{"formula": "clean C54 TiSi2(001) versus amorphous SiO2 with 4.1 OH groups per nm²", "case": "initial uptake of tricarbonyl(trimethylenemethane)ruthenium after the inhibitor 3-hexyne (100 Pa; a full layer wherever it stays), partial pressure of the precursor: 10 Pa", "xc": "transition-state theory on optB88-vdW//r2SCAN+rVV10 (no better than guessing on published processes)", "remark": "r2SCAN+rVV10 missed its lab check on sticking probabilities; first steps on ideal surfaces, not a film's selectivity; one patch of a glass that a learned potential made; the limits are for a further step that takes 1 s or no time; the reference surface relaxed to a lower form; the slab has a lower form; this approach missed its lab check on selectivity; uptake on TiSi2(001) is rough", "lower-bound log₁₀ uptake-rate ratio, TiSi2(001)/SiO2, at 150 °C": -15.7, "lower-bound log₁₀ uptake-rate ratio, TiSi2(001)/SiO2, at 250 °C": -15.5, "lower-bound log₁₀ uptake-rate ratio, TiSi2(001)/SiO2, at 350 °C": -15.2, "upper limit of log10 of the uptake rate on TiSi2(001) over that on SiO2 at 150 °C": -12.7, "upper limit of log10 of the uptake rate on TiSi2(001) over that on SiO2 at 250 °C": -8.3, "upper limit of log10 of the uptake rate on TiSi2(001) over that on SiO2 at 350 °C": -5.0}